rhombohedral ScBr₃ [R3̄, No. 148], nanosheet, 3-layer-thick film
functional: LDA
valence band maximum below the vacuum level: 7.5 eV

orthorhombic FeSi₂ [Cmce, No. 64], Ni_Si (site 2 of 2), substituted fraction x = 1/16
functional: GGA-PBEsol
remark: doubtful: the moment doesn't fit the electron count, so bands are partly filled on this k-mesh
net magnetic moment of the simulation cell (spin only): 1.574 μB
highest spin magnetic moment among all atomic sites: 0.540 μB

TiNi2Al5 [I4/mmm], neutral Al vacancy (13-fold site), 32-atom cell, from the pure elements
functional: r²SCAN+rVV10
formation energy: 2.7 eV

monoclinic CuSO₃ [C2/m, No. 12], N_O (2-fold site), substituted fraction x = 1/18
functional: rVV10
substitutional energy: 3.7 eV

tetragonal HfNiGe₂ [P4/nmm, No. 129]
functional: GGA-PBEsol
formation energy per atom: -0.6 eV/atom

monoclinic Ti₃C₂O [C2/m, No. 12], (010) face, 13.6 Å thick layer
functional: BEEF-vdW
theoretical energy gap: 0.0 eV

monoclinic Au₆Cu₂Ga [C2/m, No. 12], Au_Ga (q = 0), 36-atom cell, chemical potentials of the pure elements
functional: HSE
remark: doubtful: it includes the strain energy of another functional's geometry
formation energy: 0.5 eV

rhombohedral ordered Sn₀.₁₈₇₅Si₀.₃₁₂₅Ge₀.₅ [R3m, No. 160], V_Sn (q = 0) (site 1 of 3), 48 atoms per supercell
functional: GGA-PBEsol
remark: doubtful: it relaxed to a cell whose proportions differ from the given one's by over 8%
DOS within ~0.4 eV of EF: 0.172 states/eV per atom

tetragonal Rb₂NiH₄ [I4/mmm, No. 139]
functional: GAM
remark: without LO-TO splitting
top zone-centre optical mode: 1684 1/cm

orthorhombic La₂Au₃Al₄Ge [C222, No. 21]
functional: r²SCAN
lattice parameter a: 6.292 Å
unit cell dimension b: 6.322 Å
c-axis lattice parameter: 10.40 Å

monoclinic Na₂AcYS₄ [P2/m, No. 10], As_S (next to 2 Ac, 3 Na and 1 Y), substituted fraction x = 1/16
functional: HSE
theoretical largest energy gap near the Fermi level: 1.376 eV
theoretical HOMO-LUMO gap: 0.800 eV
net magnetic moment of the simulation cell (spin only): 1 μB

CoPS [P21/c], (010) surface, 8.0 Å film
functional: r²SCAN
nearest-neighbor distance averaged over all atoms: 2.139 Å
distance between the top and bottom atomic planes of the slab: 6.839 Å
closest atom–atom distance: 2.117 Å

NiCo2Se4 [I41/amd], Sb substituting for Se, 1 in 16
functional: r²SCAN
lattice parameter a: 6.973 Å
c-axis lattice parameter: 9.858 Å
mean distance between the dopant and its 4 nearest neighbours: 2.505 Å
atomic volume change ΔΩ/Ω0: 1.077 %

rhombohedral CaMn₂SnO₆ [R3, No. 146]
functional: HSE
lattice parameter a: 5.257 Å
c-axis lattice parameter: 14.57 Å

trigonal Ta₂WMoC₄ [P3m1, No. 156]
functional: HSE
DOS within ~0.4 eV of EF: 0.363 states/eV per atom

In2AsBi [I-42d], (110) surface, 9.2 Å film
functional: HSE
electron affinity χ: 3.8 eV

monoclinic ScGa₂AlO₆ [C2/c, No. 15], (001) face, 5.2 Å thick layer
functional: GGA-PBEsol
surface energy γ: 1.2 J/m²

zinc-blende MgTe, P_Mg, substituted fraction x = 1/16
functional: PBEsol+SOC
theoretical HOMO-LUMO gap: 0.413 eV

monoclinic ordered Bi₂Se₀.₅Te₂.₅ [C2/m, No. 12], (010) face, 8.7 Å thick layer
functional: HSE12
theoretical energy gap: 0.7 eV

InAlN2 [Pmm2], Sc substituting for In (site 1 of 2), 1 in 12
functional: GGA-PBEsol
substitutional energy: -3.6 eV

rhombohedral FeNi₆ [R3̄, No. 148]
functional: EAM (force field)
mean atomic volume: 11 Å3/atom

monoclinic BaSnCuSe₃ [P2₁/m, No. 11], (010) face, 8.3 Å thick layer
functional: HSE
remark: doubtful: this k-mesh is coarse for a metal
valence band maximum below the vacuum level: 4.4 eV

orthorhombic BaTiO₃, Ce_Ba, substituted fraction x = 1/6
functional: MACE-MPA-0 (machine-learned potential)
substitutional energy: -0.7 eV

monoclinic NiV₂S₄ [C2/m, No. 12], (001) face, 15.6 Å thick layer
functional: AM05
remark: doubtful: it includes the strain energy of another functional's geometry
surface energy γ: 1.8 J/m²